crystal, space group, method, density of states within about 0.4 eV of the Fermi energy [states/eV per atom]
Ca2 O8 Ti1 Y3, Cm, TM, 0.130